Task: estimate the r²SCAN result for KCa₂(HPO₄)(H₂PO₄)₃·2H₂O (P1, No. 1).
Answer: number of electrons in occupied 3p states per K atom 6.0, occupied K 3p band centre relative to the VBM -11.09 eV, number of electrons in occupied 1s states per H atom 0.4, occupied H 1s band centre relative to the VBM -7.09 eV, number of electrons in occupied 3p states per P atom 1.1 and occupied P 3p band centre relative to the VBM -4.94 eV

Q: What does r2SCAN+rVV10 give for Bi2SbTe3 (P-3m1)?
A: The number of electrons in occupied 5p states per Sb atom is 2.8, the number of electrons in occupied 5s states per Te atom is 1.9, the tellurium 5s band centre (filled states only, Fermi level at zero) is -11.51 eV, the number of electrons in occupied 5p states per Te atom is 4.3 and the tellurium 5p band centre (filled states only, Fermi level at zero) is -3.02 eV.

Task: estimate the r²SCAN result for FeTi₆N₄ (Cmcm, No. 63).
Answer: number of electrons in occupied 3d states per Fe atom 6.9, iron 3d band centre (filled states only, Fermi level at zero) -1.90 eV, number of electrons in occupied 3d states per Ti atom 2.6, titanium 3d band centre (filled states only, Fermi level at zero) -3.01 eV, number of electrons in occupied 2p states per N atom 4.2 and nitrogen 2p band centre (filled states only, Fermi level at zero) -5.43 eV

Q: What does r2SCAN+U give for BiMnCr₂O₈ (Cmmm, No. 65)?
A: The number of electrons in occupied 3d states per Cr atom is 4.0, the chromium 3d band centre (filled states only, Fermi level at zero) is -2.85 eV, the number of electrons in occupied 2p states per O atom is 4.9 and the oxygen 2p band centre (filled states only, Fermi level at zero) is -3.61 eV.

Q: What does r2SCAN+rVV10 give for C₂₀H₁₅N₂OP (P-1, No. 2)?
A: The number of electrons in occupied 2p states per O atom is 5.0, the occupied O 2p band centre relative to the VBM is -2.12 eV, the number of electrons in occupied 2p states per N atom is 3.5 and the occupied N 2p band centre relative to the VBM is -3.67 eV.

Task: estimate the r²SCAN result for Ni2ZnGe (Fm-3m).
Answer: number of electrons in occupied 3d states per Ni atom 9.0, nickel 3d band centre (filled states only, Fermi level at zero) -2.14 eV, number of electrons in occupied 3d states per Zn atom 10, zinc 3d band centre (filled states only, Fermi level at zero) -7.92 eV, number of electrons in occupied 4s states per Ge atom 1.5 and germanium 4s band centre (filled states only, Fermi level at zero) -10.13 eV

Q: What does r²SCAN give for β-LaSc3(BO3)4 (R32)?
A: The number of electrons in occupied 2p states per B atom is 1.0, the occupied B 2p band centre relative to the VBM is -4.50 eV, the number of electrons in occupied 2p states per O atom is 4.9 and the occupied O 2p band centre relative to the VBM is -2.82 eV.

Q: What does r2SCAN+rVV10 give for LiClF (P-1)?
A: The number of electrons in occupied 3p states per Cl atom is 4.9, the occupied Cl 3p band centre relative to the VBM is -2.10 eV, the number of electrons in occupied 2p states per F atom is 5.8 and the occupied F 2p band centre relative to the VBM is -2.57 eV.

Q: What does r²SCAN give for OsPS (P2₁/c, No. 14)?
A: The number of electrons in occupied 5d states per Os atom is 7.0, the occupied Os 5d band centre relative to the VBM is -2.81 eV, the number of electrons in occupied 3p states per P atom is 3.4, the occupied P 3p band centre relative to the VBM is -3.84 eV, the number of electrons in occupied 3p states per S atom is 4.2 and the occupied S 3p band centre relative to the VBM is -5.17 eV.

Q: What does r²SCAN give for Rb₈Au₂HgO (P-1, No. 2)?
A: The number of electrons in occupied 4p states per Rb atom is 6.0, the rubidium 4p band centre (filled states only, Fermi level at zero) is -12.95 eV, the number of electrons in occupied 5d states per Au atom is 9.9, the gold 5d band centre (filled states only, Fermi level at zero) is -3.79 eV, the number of electrons in occupied 5d states per Hg atom is 10 and the mercury 5d band centre (filled states only, Fermi level at zero) is -7.77 eV.

Task: estimate the r²SCAN result for Ca₃PdIn₃Si₂ (P-62m, No. 189).
Answer: number of electrons in occupied 3p states per Si atom 3.6 and silicon 3p band centre (filled states only, Fermi level at zero) -2.07 eV

Task: estimate the r²SCAN result for La₃CoAl₃Sn₂ (P-62m, No. 189).
Answer: number of electrons in occupied 3p states per Al atom 2.1, aluminum 3p band centre (filled states only, Fermi level at zero) -2.75 eV, number of electrons in occupied 5s states per Sn atom 1.3, tin 5s band centre (filled states only, Fermi level at zero) -7.32 eV, number of electrons in occupied 5p states per Sn atom 2.8 and tin 5p band centre (filled states only, Fermi level at zero) -2.04 eV

Task: estimate the r2SCAN+rVV10 result for Cr₂TaSe₆ (C2/m, No. 12).
Answer: number of electrons in occupied 3d states per Cr atom 4.8, chromium 3d band centre (filled states only, Fermi level at zero) -1.98 eV, number of electrons in occupied 5d states per Ta atom 3.7, number of electrons in occupied 4p states per Se atom 4.4 and selenium 4p band centre (filled states only, Fermi level at zero) -2.79 eV

Q: What does r²SCAN give for Ti4ZnGe7 (I-4m2)?
A: The number of electrons in occupied 3d states per Ti atom is 3.1, the titanium 3d band centre (filled states only, Fermi level at zero) is -1.87 eV, the number of electrons in occupied 3d states per Zn atom is 9.9, the zinc 3d band centre (filled states only, Fermi level at zero) is -7.44 eV, the number of electrons in occupied 4s states per Ge atom is 1.4 and the germanium 4s band centre (filled states only, Fermi level at zero) is -8.81 eV.

Q: What does r²SCAN give for Sc₂MgRh₃ (P-3m1, No. 164)?
A: The number of electrons in occupied 3d states per Sc atom is 1.8, the scandium 3d band centre (filled states only, Fermi level at zero) is -2.51 eV, the number of electrons in occupied 4d states per Rh atom is 8.6 and the rhodium 4d band centre (filled states only, Fermi level at zero) is -2.44 eV.

Q: What does r²SCAN give for ScPtP (P-62m, No. 189)?
A: The number of electrons in occupied 3d states per Sc atom is 2.0, the scandium 3d band centre (filled states only, Fermi level at zero) is -2.89 eV, the number of electrons in occupied 5d states per Pt atom is 8.9, the platinum 5d band centre (filled states only, Fermi level at zero) is -4.04 eV, the number of electrons in occupied 3p states per P atom is 3.9 and the phosphorus 3p band centre (filled states only, Fermi level at zero) is -4.70 eV.

Q: What does r²SCAN give for CeIrSi (P2₁3, No. 198)?
A: The number of electrons in occupied 3p states per Si atom is 2.8 and the silicon 3p band centre (filled states only, Fermi level at zero) is -3.28 eV.

Task: estimate the r2SCAN+rVV10 result for CaPbCdBr₆ (P-31c, No. 163).
Answer: number of electrons in occupied 6s states per Pb atom 2.0, occupied Pb 6s band centre relative to the VBM -6.26 eV, number of electrons in occupied 6p states per Pb atom 1.3, number of electrons in occupied 4d states per Cd atom 10, occupied Cd 4d band centre relative to the VBM -7.21 eV and number of electrons in occupied 4p states per Br atom 5.6

Task: estimate the r²SCAN result for La₄Ga₃ (R-3m, No. 166).
Answer: number of electrons in occupied 4p states per Ga atom 2.0 and gallium 4p band centre (filled states only, Fermi level at zero) -1.35 eV

Q: What does r²SCAN give for NaBi₆O₄(AsO₄)₄ (P-1, No. 2)?
A: The number of electrons in occupied 4p states per As atom is 1.2, the arsenic 4p band centre (filled states only, Fermi level at zero) is -4.66 eV, the number of electrons in occupied 2p states per O atom is 5.0 and the oxygen 2p band centre (filled states only, Fermi level at zero) is -2.41 eV.

Q: What does r²SCAN give for Sr(NH2)2 (P21/c)?
A: The number of electrons in occupied 2p states per N atom is 4.5, the occupied N 2p band centre relative to the VBM is -2.60 eV, the number of electrons in occupied 1s states per H atom is 0.4 and the occupied H 1s band centre relative to the VBM is -5.75 eV.

Task: estimate the r2SCAN+U+rVV10 result for Cu₂BCl₆ (Ibam, No. 72).
Answer: number of electrons in occupied 3d states per Cu atom 9.6, copper 3d band centre (filled states only, Fermi level at zero) -2.54 eV, number of electrons in occupied 2p states per B atom 2.1, number of electrons in occupied 3p states per Cl atom 5.3 and chlorine 3p band centre (filled states only, Fermi level at zero) -3.05 eV

Q: What does r²SCAN give for MnCo₄In (F-43m, No. 216)?
A: The number of electrons in occupied 3d states per Mn atom is 5.7, the manganese 3d band centre (filled states only, Fermi level at zero) is -2.74 eV, the number of electrons in occupied 3d states per Co atom is 7.8, the cobalt 3d band centre (filled states only, Fermi level at zero) is -2.89 eV, the number of electrons in occupied 5s states per In atom is 1.3 and the indium 5s band centre (filled states only, Fermi level at zero) is -7.18 eV.

Task: estimate the r²SCAN result for Ag6Ga2Sn (C2/c).
Answer: number of electrons in occupied 4d states per Ag atom 9.8, silver 4d band centre (filled states only, Fermi level at zero) -5.15 eV, number of electrons in occupied 4s states per Ga atom 1.5, gallium 4s band centre (filled states only, Fermi level at zero) -6.31 eV, number of electrons in occupied 4p states per Ga atom 2.5 and gallium 4p band centre (filled states only, Fermi level at zero) -3.36 eV

Task: estimate the r²SCAN result for Ba₂NiPt₆Si (R-3m, No. 166).
Answer: number of electrons in occupied 3p states per Si atom 2.9 and silicon 3p band centre (filled states only, Fermi level at zero) -4.13 eV

Task: estimate the r²SCAN result for NaTlCdF₆ (P4₂nm, No. 102).
Answer: number of electrons in occupied 2p states per F atom 5.7 and occupied F 2p band centre relative to the VBM -1.53 eV

Task: estimate the r2SCAN+rVV10 result for AuTa2Se6 (C2/m).
Answer: number of electrons in occupied 5d states per Au atom 9.3, gold 5d band centre (filled states only, Fermi level at zero) -5.43 eV, number of electrons in occupied 5d states per Ta atom 3.8, number of electrons in occupied 4p states per Se atom 4.3 and selenium 4p band centre (filled states only, Fermi level at zero) -3.62 eV

Q: What does r2SCAN+rVV10 give for C34H24F6MnN4O8 (P-1)?
A: The number of electrons in occupied 2p states per N atom is 3.2, the occupied N 2p band centre relative to the VBM is -5.22 eV, the number of electrons in occupied 1s states per H atom is 0.6, the occupied H 1s band centre relative to the VBM is -7.50 eV, the number of electrons in occupied 3d states per Mn atom is 5.2 and the occupied Mn 3d band centre relative to the VBM is -1.90 eV.

Q: What does r2SCAN+U give for K₄MnNp₃O₁₂ (Im-3m, No. 229)?
A: The number of electrons in occupied 5f states per Np atom is 3.6, the occupied Np 5f band centre relative to the VBM is -1.64 eV, the number of electrons in occupied 2p states per O atom is 4.6 and the occupied O 2p band centre relative to the VBM is -2.31 eV.

Task: estimate the r²SCAN result for Ba7In4Ge9 (Fmm2).
Answer: number of electrons in occupied 5p states per Ba atom 6.0, barium 5p band centre (filled states only, Fermi level at zero) -13.94 eV, number of electrons in occupied 5s states per In atom 1.2, indium 5s band centre (filled states only, Fermi level at zero) -5.79 eV, number of electrons in occupied 5p states per In atom 2.3 and indium 5p band centre (filled states only, Fermi level at zero) -3.26 eV

Q: What does r²SCAN give for Ti₂Nb₆Sn (C2/m, No. 12)?
A: The number of electrons in occupied 5p states per Sn atom is 3.0 and the tin 5p band centre (filled states only, Fermi level at zero) is -3.24 eV.

Task: estimate the r2SCAN+U result for KCe(SO₄)₂·H₂O (P2₁/c, No. 14).
Answer: number of electrons in occupied 1s states per H atom 0.4, occupied H 1s band centre relative to the VBM -9.02 eV, number of electrons in occupied 3p states per S atom 1.2, occupied S 3p band centre relative to the VBM -8.17 eV, number of electrons in occupied 2p states per O atom 4.8 and occupied O 2p band centre relative to the VBM -4.98 eV